DFT results

PBE+D3(BJ) predicts that SbSI (antimony sulfide iodide) (space group P2_1/m) has a d_min(Sb–any atom) of 2.524 Å.